First-principles data

According to r2SCAN, Sc3RuPt2 (P4/mmm) has a cell length a of 3.308 angstrom, a cell length c of 9.391 angstrom, a crystal density of 10.12 g/cm^3, an avg. NN distance rNN of 2.794 angstrom and a shortest interatomic distance of 2.782 angstrom. According to PBEsol, RbTlZn2Sb2 (P-3m1) (remark: without LO-TO splitting) has a highest Γ-point phonon frequency of 206 cm⁻¹. According to r2SCAN, a FeSbTe(001) slab (P21/c) (11.7 Å thin film) (remark: doubtful: so small a gap may close between the k-points) has a computed band-gap energy of 0.03 eV. According to PBEsol, a Tl2MnGeCl6(10-10) slab (R-3) (8.3 Å thin film) (remark: not the ground state) has a largest local spin magnetic moment μ_spin of 4.215 μ_B. According to r2SCAN, a neutral vacant Sb site (Va_Sb) in La10In3Sb3 (P-62m) (32-atom host supercell) has a D(E) averaged from about 0.4 eV below to about 0.4 eV above EF of 1.107 states/eV per atom. At the PBEsol+DMFT level, Mg incorporated on the In sublattice (Mg_In) in Ti4InSnC2 (P-6m2) (1 in every 4 substituted) shows a largest screened d-shell local moment in the paramagnetic phase of 0.086 μ_B and a largest equal-time local magnetic moment of any d shell of 1.580 μ_B. According to HSE06, Bi incorporated on the Cd sublattice (Bi_Cd) in chalcopyrite cadmium silicon diarsenide (I-42d) (with 25% bismuth) has a computed HOMO-LUMO energy gap ΔEHL of 0.000 eV. According to r2SCAN, a double perovskite MgLa2IrO6(010) slab (5.6 Å thin film) has a surface energy per unit area of 1.48 J/m². According to r2SCAN+rVV10, Al substituting for Sn in Mo3SnS6Se2 (P3m1) (1 in 4) has a D(E) averaged from about 0.4 eV below to about 0.4 eV above EF of 0.097 states/eV per atom. According to WC, Se incorporated on the I sublattice (Se_I) in AgFeI4 (I-4) (with 5% selenium) (remark: not the ground state; doubtful: the moment doesn't fit the electron count, so bands are partly filled on this k-mesh) has a net spin magnetization integrated over the cell of 23.77 μ_B and a largest local spin magnetic moment μ_spin of 3.384 μ_B. At the MACE-MPA-0 (machine-learned potential) level, a neutral vacant Si site (Va_Si) in Y3Rh9Sn3Si2 (P-62m) (34-site supercell, all Δμ = 0 relative to the elemental phases) shows a formation energy of 2.77 eV. At the TM level, a neutral interstitial O atom (O_i) in Ni3Sb (Pm-3n) (32-atom host supercell) (remark: doubtful: the average over energy may be far from the value at the Fermi level itself, and can even change the other way) shows a D(E) averaged from about 0.4 eV below to about 0.4 eV above EF of 0.940 states/eV per atom. According to vdW-DF2, Mo substituting for V (site 2 of 3) in V5S8 (C2/m) (1 in 10) (remark: doubtful: the cells may be in different spin or electronic states, so their differences needn't come from the stated change) has a net spin magnetization integrated over the cell of 10.04 μ_B. According to r2SCAN, a neutral Ga vacancy in CuGaBr4 (I-4) (30-atom cell) has a computed maximum bandgap in the neighbourhood of the Fermi energy of 2.208 eV and a computed HOMO-LUMO energy gap ΔEHL of 0.108 eV. At the vdW-DF3-opt1 level, an InSeO3F(001) slab (P-1) (13.1 Å thin film) shows an E_vac − E_CBM of 4.16 eV. At the PBEsol level, a TaNb2VC2(11-20) slab (P3m1) (9.2 Å thin film) shows a work function of 3.50 eV. At the PET-MAD-S 1.6 (machine-learned potential) level, the (100) surface of CaPtH4 (Immm) (3.9 Å film) shows a surface energy per unit area of 0.41 J/m². At the HISS level, the (11-20) surface of YScCu2O4 (P-3m1) (8.4 Å film) shows an E_vac − E_CBM of 1.28 eV. According to r2SCAN+rVV10, NaTaOCl4 (C2/m) has a cell volume per atom of 22.1 Å³ per atom. According to PBEsol, Cd5ZnTe6 (I222) has a cell length a of 4.535 angstrom, a cell parameter along the b axis of 7.683 angstrom and a cell length c of 20.28 angstrom. At the PBEsol level, Y incorporated on the Mg sublattice (Y_Mg) in MgVO2 (C2/m) (1 in every 8 substituted) shows a substitutional energy of 0.49 eV. According to rVV10, Ge incorporated on the As sublattice (Ge_As) in B8 aluminium arsenide (1 in every 36 substituted) has a D(E) averaged from about 0.4 eV below to about 0.4 eV above EF of 0.259 states/eV per atom. At the PBEsol level, a SrAg2GaSn(010) slab (Imm2) (4.5 Å thin film) shows a D(E) averaged from about 0.2 eV below to about 0.2 eV above EF of 0.582 states/eV per atom. At the HSE06 level, the (010) surface of LiNd2O3H (Immm) (3.6 Å film) shows a largest local spin magnetic moment μ_spin of 2.830 μ_B.